When interstitial N at the core of the basal 90° Shockley partial dislocation with C core atoms in carborundum (P6_3mc) (4H polytype, Burgers vector 1/3⟨1-100⟩, line along ⟨11-20⟩, glide plane (0001), core structure: glide set, with the single-period reconstruction, one defect per 12.3 Å of line) is calculated with HSE06 on r2SCAN geometries (remark: the same calculation in r2SCAN missed its lab check in Si; the core shifts or is rebuilt, so it depends on the defects' spacing), the dislocation binding energy for a Fermi level 0.51 eV above the valence band maximum, positive if attractive is 6.41 eV and the dislocation binding energy for a Fermi level 2.61 eV above the valence band maximum, positive if attractive is 5.15 eV. We ran harmonic transition-state theory on r2SCAN+rVV10//rev-vdW-DF2 on the reaction CH3CH2I* → C2H5* + I* on Ir(111) precovered with 1.9 (Cp) per nm² (1.61 nm² cell) (remark: the same calculation in rev-vdW-DF2 missed its lab check on clean surfaces' barriers; the layer has a lower arrangement that the search missed; further bonds break past the saddle) and found that its log10 of the rate constant of the forward reaction in s⁻¹ at 200 °C is 11.0, its log10 of the rate constant of the forward reaction in s⁻¹ at 300 °C is 11.3, its log10 of the rate constant of the forward reaction in s⁻¹ at 400 °C is 11.6 and its log10 of the reverse reaction rate per site in s⁻¹ at unit coverages and 300 °C is -2.2. We ran DD-PBE0 on HSE06 geometries on the aluminum-calcium pair (Al_Ga–Ca_Ga) in β-gallium sesquioxide (C2/m) (charge +1, spin 1, on the Ga site with 6 O at a mean 2.00 Å and the Ga site with 6 O at a mean 2.00 Å, about C1 symmetry, nucleus: Ga with 4 O at 1.80 to 1.90 Å, 1.9 Å from the atom with the most spin) (remark: the isotropic part lacks core polarization) and found that its A_iso(⁶⁹Ga) is -37.5 MHz and its anisotropic part (A∥ − a_iso)/2 of the ⁶⁹Ga hyperfine interaction is 1.00 MHz. When the fragmentation of surface-bound SiI2OH into surface-bound SiI2 and OH on the silicon-terminated (10-11) face of MoSi2 in its hexagonal form is calculated with optB88-vdW//rev-vdW-DF2 (remark: the same calculation in rev-vdW-DF2 missed its lab check), the activation energy (E_a) relative to the adsorbed reactant state is 0.11 eV. When the oxygen-zirconium pair (O_N–Zr_Al) in wurtzite aluminium nitride (P6_3mc) (charge +1, spin 1/2, about Cs symmetry, nucleus: Al with 4 N at 1.86 to 1.90 Å, 3.19 Å from the atom with the most spin, mean of 2 alike) is calculated with PBEsol on HSE06 geometries (remark: the isotropic part lacks core polarization), the ²⁷Al isotropic hyperfine coupling constant is 15.5 MHz and the ²⁷Al anisotropic hyperfine constant b (A∥ = a + 2b) is 1.20 MHz. When an O atom (neighbours Zn at 1.99 Å (which has 4 O), Zn at 2.02 Å (4 O), Zn at 2.05 Å (4 O), Zn at 2.20 Å (4 O)) in In-Zn-O in the amorphous phase (In:Zn at. ratio 1:5) (quenched structure 5, no defects, broadening of 1 eV, energy axis shifted so the ZnO peak matches experiment) is calculated with r2SCAN with a full core hole (remark: such values missed their lab check; a learned potential made the glass), the leading-edge position of the O K-edge XAS at σ_abs = 0.25 Mb is 531.70 eV, the centroid energy of the O K-edge absorption spectrum between 528 and 548 eV is 538.10 eV, the energy of the 1st of 3 peaks in the oxygen K-edge X-ray absorption spectrum is 535.1 eV, the photon energy of O K-edge absorption peak 2 of 3 is 537.4 eV and the oxygen K-edge NEXAFS peak position (3rd peak out of 3) is 544.0 eV. When a Si atom (in a molecule with no bond to the surface; bonded to O and 3 C) of intact adsorbed SiMe3(OEt) on Ru(0001), with a quarter layer of O in hcp hollows (2×2) (coverage 0.99 per nm²) is calculated with r2SCAN on r2SCAN+rVV10 geometries, the Bader charge on Si in the ground state is 2.89 e. When a Zn atom (bonded to 4 O at 1.93 to 2.10 Å) in Ga-Zn-O in the amorphous phase (Ga:Zn at. ratio 1:2) (pristine, quenched model 5) is calculated with r²SCAN (remark: such values missed their lab check; a learned potential made the glass), the electric quadrupole interaction constant C_Q(⁶⁷Zn) is 35.3 MHz and the η (EFG) is 0.32. We ran r2SCAN+rVV10//rev-vdW-DF2 on breakdown of Ti(C6H6)2(NH3) already adsorbed on N/Ti-terminated TiN(100) into Ti(C6H6)(NH3)* and C6H6* (remark: the same calculation in rev-vdW-DF2 missed its lab check; the path may rise further; only an estimate, as no saddle converged) and found that its activation energy (E_a) relative to the adsorbed reactant state is 0.77 eV. We ran one-shot HSE06 on r2SCAN+rVV10 orbitals and geometries on a free-standing (-111) slab of monoclinic (P21/c) ZrO2 with 6 cation layers (bare, doped with 1 Nb for Zr and 1 N for O per 44 Å² cell, dopants in the middle layers) (remark: not checked against measurements) and found that its solution energy of niobium for host + monoclinic NbON → Nb-doped host + monoclinic ZrO2 is 0.582 eV per Nb. When a (100) superlattice of anatase TiO2 and HfO2 (2 and 1 cation planes in turn, stress-free, space group Imma) is calculated with HSE06 on r2SCAN+rVV10 geometries (remark: not checked against measurements; functionals give different space groups), the calculated bandgap is 3.92 eV. We ran r²SCAN on an In atom (bonded to 6 O; 3.15 Å from the defect) at interstitial H (charge +1; as a hydroxyl; nearest metals In at 2.5 Å, In at 2.6 Å, In at 2.7 Å, In at 2.8 Å and In at 2.9 Å) in am-In2O3 (remark: such values missed their lab check, which had only other elements; a learned potential made the glass) and found that its quadrupole coupling constant C_Q of ¹¹⁵In is 265 MHz and its η (EFG) is 0.60. We ran HSE06 ΔSCF on r2SCAN geometries on the sulfur-hydrogen pair (S_O–H_i) in monoclinic hafnium(IV) oxide (charge +3, on the O site with 3 Hf at 2.04 to 2.14 Å, atom: O with 1 H at 0.98 Å, 3 Hf at 2.23 to 2.29 Å, 1 O at 2.55 Å and 1 S at 2.61 Å, 1.0 Å from the defect) (remark: such values missed their lab check) and found that its ΔE_B(O 1s) relative to the same site in the perfect lattice is 2.56 eV and its O 1s core-level binding energy shift relative to the average over O sites in the perfect crystal is 2.30 eV. We ran binary-encounter-Bethe (BEB) theory on G0W0 levels//ωB97X-D3(BJ) on gaseous Li(dmae) (name: (2-dimethylaminoethoxo)lithium) (remark: this method missed its lab check) and found that its maximum total electron-impact ionization cross section is 18.3 Å². When substitutional Ir at a lattice site 2.0 Å below the ferromagnetic Ni(111) surface is calculated with rev-vdW-DF2 (remark: this method missed its lab check on pure metals), the reaction energy for substituting Ir for Ni, consuming solid Ir and forming ferromagnetic solid Ni is 0.19 eV and the energy of the impurity at this site relative to the same kind of site 4.0 Å deep (negative means more stable here) is 0.04 eV. When amorphous Ru72B28 with one Ru atom replaced by Be (averaged over the different sites) is calculated with r²SCAN (remark: not checked against measurements; a learned potential made the glass), the substitutional energy with respect to bulk beryllium and bulk ruthenium is -0.57 eV. When a regular Si-Si bond with added NH near the interface of SiO2 on Si0.5Ge0.5(001) strained to Si (1.6 Å into the Si0.5Ge0.5 from interface 1) is calculated with HSE (remark: one site in one model; a lower structure may be missing; not checked against measurements), the passivation energy with atoms taken from or released to N2 and H2 molecules, E_F at mid-gap of Si0.5Ge0.5 (negative exothermic) is -1.24 eV and the passivation reaction energy (negative if exothermic) from NH3, releasing H2 (Fermi level at mid-gap of Si0.5Ge0.5) is -0.13 eV. When the removal of one surface atom as H2O(g) on HBr-treated Al2O3(0001) (alpha phase, bare before treatment, 7.3 molecules adsorbed per nm²) (1.37 nm² slab cell) is calculated with RPBE//r2SCAN+rVV10 (remark: not checked against measurements; a rebuilt layer, which a real surface needn't reach; an upper bound), the energy of removal at the most favourable site found, using surface ligands where any are needed is 1.50 eV. We ran r²SCAN on boron on the selenium site in Zn4SeS3 (P-43m) (atomically ordered alloy) (remark: this charge state isn't settled) and found that its shortest B–S separation, defect charge +1 is 1.87 Å and its off-center distance of the B dopant, charge state +1 is 1.27 Å. When diffusion of the interstitial H along the coincidence interface of tetragonal MoSi2(110) with Si-terminated 3C-SiC(111) (4:9 surface unit cells, twist angle 0.1°, in-plane strain in SiC of -2% and -2.3%) is calculated with r²SCAN (remark: this method missed its lab check; an idealized interface), the migration energy barrier in the [-111] direction is 1.00 eV, the activation energy for in-plane migration normal to [-111] is 1.00 eV, the migration barrier along the easiest direction, referenced to bulk is 0.64 eV and the migration barrier in the easiest direction minus the bulk's, plus the segregation energy is -0.61 eV. When an MFM capacitor at V = 0 (film: Pca21 Hf0.5Zr0.5O2 (001), both electrodes: RuO2 (100) with O termination) (8 cation planes thick, ordered alloy, rutile RuO2 strained to fit the film, abrupt single-domain model, polarization counted from cubic fluorite, with 1 O removed for each outermost cation at its top interface) is calculated with PBEsol on r2SCAN+rVV10 geometries (remark: not checked against measurements; an electrode reconstructed; sensitive to spin; such voltages were far off in lab checks, mostly with the wrong sign), the internal bias voltage at zero displacement field (top minus bottom electron barrier height) is -0.38 V. When an N atom (in C5H14NOSn; bonded to 2 C and Sn, and to Ga of the surface) of the adsorbed product of the step O-Sn(iPr)(NMe2)2* + H2O → O-Sn(iPr)(NMe2)(OH)* + HNMe2 (earlier: Sn(iPr)(NMe2)3 binds at O-H and loses NMe2 as HNMe2) on amorphous InGaZnO4 with 6.9 OH per nm² (coverage 0.86 per nm²) is calculated with PBEsol ΔSCF on r2SCAN+rVV10 geometries (remark: its lab check passed, but had no case like this; one small patch, and a learned potential made the glass; the surface is metastable, as it has a lower form; the product may have lower forms), the N 1s binding energy (referenced to the vacuum level of the adsorbate-free surface, calibrated to one measured line) is 403.84 eV. When a Zn atom (bonded to 4 O; 3.85 Å from the defect) at an O vacancy (charge 0; the missing O was bonded to 1 In, 1 Ga and 1 Zn; nearest metals Ga at 1.7 Å, Zn at 1.9 Å, In at 2.4 Å, Zn at 3.0 Å and Zn at 3.5 Å) in amorphous In-Ga-Zn oxide (In:Ga:Zn = 4:2:3) is calculated with LAK on r2SCAN geometries (remark: such values missed their lab check; a learned potential made the glass), the electric quadrupole interaction constant C_Q(⁶⁷Zn) is 17.7 MHz. We ran r2SCAN+rVV10 on the reaction InMe3 → InMe2* + Me* (dissociative adsorption) on bare Cu2O(111) (A_cell = 1.24 nm²) (remark: the reference surface relaxed to a lower form; the surface rearranged as it relaxed; charges from the smooth valence density) and found that its total Bader charge of the atoms that came from the gas, at the transition state is 0.16 e and its q_Bader of the atoms that came from the gas, with the products adsorbed is 0.32 e. When missing oxygen atom in amorphous In-Ga-Zn oxide with In, Ga and Zn in the atomic ratio 10:1:1 (177-atom model no. 1) is calculated with HISS (remark: a learned potential made the glass; not checked against measurements), the defect level +2/0 below E_C (positive = below the CBM), with each charge state at its minimum-energy site is -0.33 eV. When a Ga atom (bonded to 4 O; 1.84 Å from the defect) at an O vacancy with one H 5.5 Å away (charge +1; as H on metal; the missing O was bonded to 1 In and 2 Ga; the metals nearest to the vacant site are Ga at 1.8 Å, Ga at 2.1 Å, In at 2.3 Å, Ga at 2.8 Å and Ga at 3.3 Å) in amorphous InGaZnO_x (In/Ga/Zn molar ratio 2/3/1) is calculated with r²SCAN (remark: not checked against measurements; a learned potential made the glass; without the cell's charged background, about 0.2 eV higher per unit of positive charge; with the core hole its sign may differ), the initial-state contribution to the Ga 1s binding energy shift from the average over Ga atoms in the defect-free film is 0.12 eV and the initial-state Ga 1s core-level binding energy shift relative to the same atom in the defect-free structure is 0.34 eV. When sodium on the tungsten site in tungsten hemicarbide (P-31m) (Δμ_i ≤ 0 and vacancy E_f ≥ 0 as the only bounds on the rich limits, no limits from other compounds) is calculated with optB86b-vdW on r2SCAN geometries (remark: not checked against measurements), the Na impurity formation energy in the W-rich limit, referenced to bulk Na is 1.83 eV and the Na impurity formation energy in the C-rich limit, referenced to bulk Na is 1.75 eV. When the gas-phase reaction SiHCl3 + PH3 → PH2SiCl3 + H2 is calculated with ωB97X-D3(BJ), the new Si–P bond length in the first product is 2.21 Å, the MBO(Si–P) for the new bond in the first product is 1.11, the first product's Hirshfeld charge on silicon is 0.29 e, the H–H bond distance (new bond, second product) is 0.76 Å and the MBO(H–H) for the new bond in product 2 is 1.00. When the surface reaction SiH3CH3(a) → CH3(a) + SiH3(a) on Si-terminated NbSi2(10-12) with Br preadsorbed at 6.5 atoms nm⁻² (slab cell with a surface area of 1.53 nm²) is calculated with RPBE//rev-vdW-DF2 (remark: the surface itself rearranges; an adsorbed state may be short-lived; the layer rearranges into a higher form than its reference, and a lower one may exist; the reactant is unbound in this method, so this means little), the activation energy (E_a) relative to the adsorbed reactant state is 2.41 eV. We ran r2SCAN + one-dimensional multiphonon theory with HSE06 coupling on carbon on the oxygen site in m-zirconium(IV) oxide (at the O site with 3 Zr neighbors (average distance 2.09 Å), spin moment 2 μB in the +2 charge state and 1 μB in the +1 charge state, with the +1 charge state in a metastable structure) (remark: one charge is never the lowest (negative U); the spin is unsure; the host also self-traps holes; such values missed their lab check badly, and real capture can be far faster) and found that its hole capture cross-section σ_p at 300 K via direct multiphonon emission, defect charge q = +1 before capture is 6.3e-22 cm². When an O atom (bonded to 3 In and 1 Ga; 3.25 Å from the defect) at an O vacancy holding one H (charge +1; as H on metal; the missing O was bonded to 2 In and 2 Ga; nearest metals Ga at 2.1 Å, In at 2.2 Å, Ga at 2.4 Å, In at 2.9 Å and In at 3.4 Å) in In-Ga-O in the amorphous phase (In:Ga at. ratio 1:1) is calculated with r²SCAN (remark: not checked against measurements; a learned potential made the glass; the structure isn't a minimum in HSE06; without the cell's charged background, about 0.2 eV higher per unit of positive charge; with the core hole its sign may differ), the initial-state contribution to the O 1s binding energy shift from the average over O atoms in the defect-free film is 0.56 eV and the initial-state O 1s core-level binding energy shift relative to the same atom in the defect-free structure is 0.38 eV. When 2H-MoS2 (P63/mmc) with 6.25% of the S atoms replaced by I (2.3×10²¹ cm⁻³) (bulk layered structure, periodically repeated neutral impurities, r2SCAN+rVV10 lattice of the pure host, spin-orbit coupling not included) is calculated with HSE06 on r2SCAN+rVV10 geometries (remark: this method missed its lab check), the calculated E_g(charged) − E_g(neutral) for the undoped host with as many extra electrons in jellium is -0.022 eV, the conductivity effective mass of the undoped host with an equal electron concentration in jellium is 0.768 m₀ and the unscreened plasma energy E_p of the undoped host with an equal conduction-electron density on a uniform positive background is 2.03 eV.